Simulation summary

(101)-oriented Hf4InSn surface (P4/mcc, No. 124), 4.3 Å slab | DFT-PBEsol | work function: 4.16 eV
BaCrNiAs2 (I-4m2, No. 119), V_Cr^{×}, cell size N_atoms = 25 | DFT-PBEsol | density of states within about 0.4 eV of the Fermi level: 0.547 states/eV per atom | spin polarisation near the Fermi level: 13.79 % | net spin moment of the cell: 3.983 μB | largest spin moment on one atom: 1.372 μB
(001)-oriented TiNiAl2 surface (Cmcm, No. 63), 12.5 Å slab | DFT-r2SCAN | mean distance to the nearest neighbour: 2.413 Å | distance between the film's outermost nuclei: 11.83 Å | shortest distance between two atoms: 2.342 Å
Au5Zn4Al (P4/mmm, No. 123) | PET-MAD-S 1.6 (machine-learned potential) (remark: doubtful: it relaxed to a cell whose proportions differ from the given one's by over 8%; without LO-TO splitting) | highest zone-center phonon frequency: 248 cm-1
BaPb7Si4O16 (Pm) | MACE-MPA-0 (machine-learned potential) | formation energy: -2.15 eV/atom
Zr5TiZn4 (P4/mmm) | DFT-HSE06 (remark: doubtful: it includes the strain energy of another functional's geometry) | formation energy: -0.21 eV/atom
Ca4MgIn3 (R-3m, No. 166), Ge_In (14-fold site), 1 in every 12 substituted | DFT-HSE06 | density of states within about 0.4 eV of the Fermi level: 0.368 states/eV per atom
NaO (Cmce), (110) surface, 8.6 Å film | DFT-HSE06 | computed band gap: 3.19 eV
(010)-oriented ordered Mg0.5Cd0.5S surface (Cm, No. 8), 10.2 Å slab | DFT (LDA) | electron affinity: 4.19 eV
V2TaMoS8 (P-6m2, No. 187) | PBEsol+DMFT | largest lasting moment of a d shell in the paramagnet: 0.583 μB | largest instantaneous moment of a d shell: 1.848 μB
(001)-oriented HfCo4Ge6 surface (I-42m, No. 121), 12.8 Å slab | WC (remark: doubtful: it includes the strain energy of another functional's geometry) | surface energy: 1.45 J/m2
ScZrBi, (001) slab, thickness ≈ 8 Å, indices referred to the ordered cell, Lu substituted for the outermost Sc | HSE12s | density of states within about 0.2 eV of the Fermi level: 0.553 states/eV per atom
Ta2TiC3 (Pmmm), neutral C vacancy (site 1 of 4), 48-atom cell, from the pure elements | DFT-r2SCAN | formation energy: 0.95 eV
(10-10)-oriented YPt2Sn surface (P6_3/mmc, No. 194), 11.7 Å slab | r²SCAN+rVV10+SOC (remark: doubtful: it includes the strain energy of another functional's geometry) | surface energy: 1.99 J/m2
LaBrI2 (Cmcm, No. 63), free-standing 2D crystal, 1L | HSE06+D3 | electron affinity: 3.31 eV
Ga4Al3P7 (Imm2, No. 44), P_Al^{×} (site 1 of 2), 28-atom simulation cell, with respect to the elemental phases | SevenNet-0 (machine-learned potential) | formation energy: 1.82 eV